Calculated properties

rhombohedral Cu4PtNi2Al (R-3m), under an applied pressure of 12 GPa by PW91 -> calculated bandgap energy 0.0 eV
orthorhombic ordered Sc0.25In0.375Al0.375N (Cmm2) by PET-OMAD-S (machine-learned potential) -> arithmetic mean of the Voigt and Reuss shear moduli 59.07 GPa, Young's modulus E in the Hill approximation 157.3 GPa, Poisson's ratio (Hill) 0.332, polycrystalline P-wave velocity 6.878 km/s, polycrystalline transverse sound velocity 3.453 km/s, Debye temperature (elastic) 488.6 K
monoclinic HfTiVN3 (C2) by RPBE -> net spin moment 0.2 μ_B/atom
monoclinic SnGe5Se6 (Pm) by PET-MAD-S 1.6 (machine-learned potential) -> formation energy from the elements -0.2 eV atom⁻¹
YTaO4 (P21), -0.5% biaxial strain in the (010) plane by DFT-PBE -> d_max from Ta to its first coordination shell 2.181 angstrom, out-of-plane strain normal to (010) 0.338 %
moissanite-6H (silicon carbide), initialized in form 2 of P63mc by revTPSS -> formation energy from the elements -0.4 eV atom⁻¹; vs experiment: formation enthalpy = -65.2 kJ/mol (6H, 298 K)
cubic ZnCo2Te4 (Fd-3m) by PET-OMat-S (machine-learned potential) -> polycrystalline P-wave velocity 3.774 km/s, polycrystalline transverse sound velocity 2.002 km/s, Debye temperature (elastic) 232.0 K
rhombohedral ordered In0.4Ga0.6N (R3m) by DFT-PBE (remark: doubtful: the gap is so narrow that the bands may be inverted) -> conduction-band effective mass 0.04 m_0
monoclinic HfSi2O6 (C2) by GW (G0W0@PBE) -> calculated E_g^dir 7.606 eV
CdZnS2 (P3m1), -1.2% uniaxial strain along [0001] by PET-OMat-S (machine-learned potential) -> E_strained − E_unstrained 0.948 meV atom⁻¹, uniaxial tensile stress (negative in compression) -1.077 GPa
rhombohedral manganese disulfide (R-3m) by DFT-r2SCAN (remark: doubtful: it includes the strain energy of another functional's geometry) -> formation energy from the elements -0.8 eV atom⁻¹; vs experiment: MnS2 (hauerite, Pa-3): formation enthalpy = -223.8 kJ/mol, or -0.7732 eV/atom (298 K)
rhombohedral Rb2SeCl3I3 (R3m), under an applied pressure of 4 GPa by DFT-HSE06 -> calculated E_g^dir 1.760 eV